First-principles data

With scalar-relativistic PBE0, we obtain for an isolated system of one neutral copper atom and one neutral barium atom (ΔE = E_pair − ΣE_atom, lowest electronic state identified) (remark: not checked against measurements) an interaction potential at an internuclear distance of 1.3 Å of 41.23 eV, an interaction potential at an internuclear distance of 1.4 Å of 26.74 eV, an interaction potential at an internuclear distance of 1.5 Å of 17.29 eV, an interaction potential at an internuclear distance of 1.6 Å of 11.10 eV, an interaction potential at an internuclear distance of 1.8 Å of 4.394 eV and an interaction potential at an internuclear distance of 2 Å of 1.421 eV. With scalar-relativistic LDA, we obtain for an isolated pair of neutral Ti and Hg atoms (lowest electronic state found, relative to the separate atoms) (remark: not checked against measurements) an interaction potential at an internuclear distance of 0.3 Å of 9846.4 eV, an interaction potential at an internuclear distance of 0.35 Å of 6588.6 eV, an interaction potential at an internuclear distance of 0.4 Å of 4513.1 eV, an interaction potential at an internuclear distance of 0.45 Å of 3179.2 eV, an interaction potential at an internuclear distance of 0.5 Å of 2306.0 eV and an interaction potential at an internuclear distance of 0.6 Å of 1286.3 eV. With scalar-relativistic r2SCAN, we obtain for an isolated pair of neutral C and Kr atoms (lowest electronic state found, relative to the separate atoms) (remark: not checked against measurements) an interaction potential at an internuclear distance of 0.125 Å of 10187.1 eV, an interaction potential at an internuclear distance of 0.15 Å of 7341.8 eV, an interaction potential at an internuclear distance of 0.2 Å of 4224.9 eV, an interaction potential at an internuclear distance of 0.25 Å of 2711.9 eV, an interaction potential at an internuclear distance of 0.3 Å of 1859.0 eV and an interaction potential at an internuclear distance of 0.35 Å of 1288.4 eV. With scalar-relativistic ωB97M-V, we obtain for a pair of neutral Cs atoms in vacuum (ΔE = E_pair − ΣE_atom, lowest electronic state identified) (remark: not checked against measurements) an interaction potential at an internuclear distance of 2.4 Å of 4.928 eV, an interaction potential at an internuclear distance of 2.6 Å of 2.680 eV, an interaction potential at an internuclear distance of 2.8 Å of 1.436 eV, an interaction potential at an internuclear distance of 3 Å of 0.732 eV, an interaction potential at an internuclear distance of 3.25 Å of 0.229 eV and an interaction potential at an internuclear distance of 3.5 Å of -0.081 eV. Calculations on an isolated system of one neutral iron atom and one neutral arsenic atom (ΔE = E_pair − ΣE_atom, lowest electronic state identified) with scalar-relativistic LDA (remark: not checked against measurements) yield an interaction potential at an internuclear distance of 0.6 Å of 748.2 eV, an interaction potential at an internuclear distance of 0.7 Å of 443.8 eV, an interaction potential at an internuclear distance of 0.8 Å of 266.8 eV, an interaction potential at an internuclear distance of 0.9 Å of 160.4 eV, an interaction potential at an internuclear distance of 1 Å of 96.23 eV and an interaction potential at an internuclear distance of 1.1 Å of 57.55 eV. With scalar-relativistic CCSD(T), we obtain for an isolated pair of neutral H and Pt atoms (lowest electronic state found, relative to the separate atoms) (remark: not checked against measurements) an interaction potential at an internuclear distance of 0.3 Å of 517.0 eV, an interaction potential at an internuclear distance of 0.35 Å of 355.7 eV and an interaction potential at an internuclear distance of 0.4 Å of 251.3 eV. With scalar-relativistic Hartree-Fock, we obtain for an isolated pair of neutral Nb and Hf atoms (lowest electronic state found, relative to the separate atoms) (remark: not checked against measurements) an interaction potential at an internuclear distance of 0.8 Å of 592.3 eV, an interaction potential at an internuclear distance of 0.9 Å of 358.4 eV and an interaction potential at an internuclear distance of 1 Å of 219.4 eV. With scalar-relativistic LDA, we obtain for an isolated system of one neutral neon atom and one neutral indium atom (ΔE = E_pair − ΣE_atom, lowest electronic state identified) (remark: not checked against measurements) an interaction potential at an internuclear distance of 1.1 Å of 54.19 eV, an interaction potential at an internuclear distance of 1.2 Å of 33.98 eV, an interaction potential at an internuclear distance of 1.3 Å of 21.37 eV, an interaction potential at an internuclear distance of 1.4 Å of 13.54 eV, an interaction potential at an internuclear distance of 1.5 Å of 8.655 eV and an interaction potential at an internuclear distance of 1.6 Å of 5.584 eV. Calculations on an isolated system of one neutral potassium atom and one neutral titanium atom (ΔE = E_pair − ΣE_atom, lowest electronic state identified) with scalar-relativistic Hartree-Fock (remark: not checked against measurements) yield an interaction potential at an internuclear distance of 1.1 Å of 63.50 eV, an interaction potential at an internuclear distance of 1.2 Å of 45.15 eV, an interaction potential at an internuclear distance of 1.3 Å of 32.60 eV, an interaction potential at an internuclear distance of 1.4 Å of 23.60 eV, an interaction potential at an internuclear distance of 1.5 Å of 17.06 eV and an interaction potential at an internuclear distance of 1.6 Å of 12.38 eV. Calculations on an isolated system of one neutral phosphorus atom and one neutral calcium atom (ΔE = E_pair − ΣE_atom, lowest electronic state identified) with scalar-relativistic CCSD(T) (remark: not checked against measurements) yield an interaction potential at an internuclear distance of 1.6 Å of 7.685 eV, an interaction potential at an internuclear distance of 1.8 Å of 3.288 eV, an interaction potential at an internuclear distance of 2 Å of 1.058 eV and an interaction potential at an internuclear distance of 2.2 Å of -0.158 eV. With scalar-relativistic LDA, we obtain for an isolated system of one neutral silicon atom and one neutral mercury atom (ΔE = E_pair − ΣE_atom, lowest electronic state identified) (remark: not checked against measurements) an interaction potential at an internuclear distance of 0.25 Å of 10407.7 eV, an interaction potential at an internuclear distance of 0.3 Å of 6671.5 eV, an interaction potential at an internuclear distance of 0.35 Å of 4492.2 eV, an interaction potential at an internuclear distance of 0.4 Å of 3130.6 eV, an interaction potential at an internuclear distance of 0.45 Å of 2227.2 eV and an interaction potential at an internuclear distance of 0.5 Å of 1613.8 eV. Calculations on an isolated system of one neutral palladium atom and one neutral rhenium atom (ΔE = E_pair − ΣE_atom, lowest electronic state identified) with scalar-relativistic PBE0 (remark: not checked against measurements; lacks spin-orbit coupling, which matters here) yield an interaction potential at an internuclear distance of 1.8 Å of 3.570 eV, an interaction potential at an internuclear distance of 2 Å of -0.272 eV and an interaction potential at an internuclear distance of 2.2 Å of -1.654 eV. With scalar-relativistic LDA, we obtain for an isolated pair of neutral Ta atoms (lowest electronic state found, relative to the separate atoms) (remark: not checked against measurements; lacks spin-orbit coupling, which matters here) an interaction potential at an internuclear distance of 1.8 Å of -2.826 eV and an interaction potential at an internuclear distance of 2 Å of -5.666 eV. With scalar-relativistic MP2, we obtain for an isolated system of one neutral neon atom and one neutral aluminum atom (ΔE = E_pair − ΣE_atom, lowest electronic state identified) (remark: not checked against measurements) an interaction potential at an internuclear distance of 1.5 Å of 3.534 eV, an interaction potential at an internuclear distance of 1.6 Å of 2.544 eV, an interaction potential at an internuclear distance of 1.8 Å of 1.425 eV, an interaction potential at an internuclear distance of 2 Å of 0.837 eV, an interaction potential at an internuclear distance of 2.2 Å of 0.490 eV and an interaction potential at an internuclear distance of 2.4 Å of 0.278 eV. Calculations on an isolated system of one neutral platinum atom and one neutral bismuth atom (ΔE = E_pair − ΣE_atom, lowest electronic state identified) with scalar-relativistic MP2 (remark: not checked against measurements) yield an interaction potential at an internuclear distance of 0.45 Å of 8361.3 eV, an interaction potential at an internuclear distance of 0.9 Å of 635.3 eV, an interaction potential at an internuclear distance of 1 Å of 400.0 eV and an interaction potential at an internuclear distance of 1.1 Å of 256.2 eV. Calculations on an isolated system of one neutral indium atom and one neutral tellurium atom (ΔE = E_pair − ΣE_atom, lowest electronic state identified) with scalar-relativistic r2SCAN (remark: not checked against measurements) yield an interaction potential at an internuclear distance of 0.35 Å of 9382.0 eV, an interaction potential at an internuclear distance of 0.4 Å of 6540.8 eV, an interaction potential at an internuclear distance of 0.45 Å of 4754.0 eV, an interaction potential at an internuclear distance of 0.5 Å of 3533.0 eV, an interaction potential at an internuclear distance of 0.6 Å of 2004.9 eV and an interaction potential at an internuclear distance of 0.7 Å of 1168.8 eV. With scalar-relativistic LDA, we obtain for an isolated system of one neutral indium atom and one neutral osmium atom (ΔE = E_pair − ΣE_atom, lowest electronic state identified) (remark: not checked against measurements) an interaction potential at an internuclear distance of 0.9 Å of 446.2 eV and an interaction potential at an internuclear distance of 1 Å of 279.1 eV. With scalar-relativistic CCSD(T), we obtain for an isolated system of one neutral phosphorus atom and one neutral molybdenum atom (ΔE = E_pair − ΣE_atom, lowest electronic state identified) (remark: not checked against measurements) an interaction potential at an internuclear distance of 0.2 Å of 11403.8 eV, an interaction potential at an internuclear distance of 0.25 Å of 6981.7 eV, an interaction potential at an internuclear distance of 0.3 Å of 4572.1 eV, an interaction potential at an internuclear distance of 0.35 Å of 3176.2 eV, an interaction potential at an internuclear distance of 0.4 Å of 2285.0 eV and an interaction potential at an internuclear distance of 0.45 Å of 1635.5 eV. Calculations on an isolated system of one neutral hydrogen atom and one neutral cobalt atom (ΔE = E_pair − ΣE_atom, lowest electronic state identified) with scalar-relativistic LDA (remark: not checked against measurements) yield an interaction potential at an internuclear distance of 0.25 Å of 394.6 eV, an interaction potential at an internuclear distance of 0.3 Å of 256.5 eV, an interaction potential at an internuclear distance of 0.35 Å of 171.2 eV, an interaction potential at an internuclear distance of 0.4 Å of 117.0 eV, an interaction potential at an internuclear distance of 0.45 Å of 81.67 eV and an interaction potential at an internuclear distance of 0.5 Å of 58.08 eV. With scalar-relativistic r2SCAN, we obtain for an isolated pair of neutral O and Cu atoms (lowest electronic state found, relative to the separate atoms) (remark: not checked against measurements) an interaction potential at an internuclear distance of 0.9 Å of 44.62 eV, an interaction potential at an internuclear distance of 1 Å of 24.96 eV, an interaction potential at an internuclear distance of 1.1 Å of 12.74 eV, an interaction potential at an internuclear distance of 1.2 Å of 5.261 eV, an interaction potential at an internuclear distance of 1.3 Å of 0.909 eV and an interaction potential at an internuclear distance of 1.4 Å of -1.490 eV. With scalar-relativistic PBE0, we obtain for an isolated system of one neutral germanium atom and one neutral mercury atom (ΔE = E_pair − ΣE_atom, lowest electronic state identified) (remark: not checked against measurements) an interaction potential at an internuclear distance of 1.4 Å of 34.52 eV, an interaction potential at an internuclear distance of 1.5 Å of 22.02 eV, an interaction potential at an internuclear distance of 1.6 Å of 13.94 eV, an interaction potential at an internuclear distance of 1.8 Å of 5.261 eV, an interaction potential at an internuclear distance of 2 Å of 1.582 eV and an interaction potential at an internuclear distance of 2.2 Å of 0.083 eV. With scalar-relativistic ωB97M-V, we obtain for an isolated system of one neutral fluorine atom and one neutral hafnium atom (ΔE = E_pair − ΣE_atom, lowest electronic state identified) (remark: not checked against measurements) an interaction potential at an internuclear distance of 0.2 Å of 10152.2 eV, an interaction potential at an internuclear distance of 0.25 Å of 6209.2 eV, an interaction potential at an internuclear distance of 0.3 Å of 4019.1 eV, an interaction potential at an internuclear distance of 0.35 Å of 2671.0 eV, an interaction potential at an internuclear distance of 0.4 Å of 1832.1 eV and an interaction potential at an internuclear distance of 0.45 Å of 1297.4 eV. With scalar-relativistic CCSD(T), we obtain for an isolated system of one neutral selenium atom and one neutral molybdenum atom (ΔE = E_pair − ΣE_atom, lowest electronic state identified) (remark: not checked against measurements) an interaction potential at an internuclear distance of 1.8 Å of 0.985 eV, an interaction potential at an internuclear distance of 2 Å of -2.079 eV and an interaction potential at an internuclear distance of 2.2 Å of -2.996 eV. With scalar-relativistic MP2, we obtain for an isolated system of one neutral lanthanum atom and one neutral tantalum atom (ΔE = E_pair − ΣE_atom, lowest electronic state identified) (remark: not checked against measurements; lacks spin-orbit coupling, which matters here; far from CCSD(T), as second order isn't enough) an interaction potential at an internuclear distance of 1.6 Å of 17.74 eV and an interaction potential at an internuclear distance of 1.8 Å of 3.852 eV.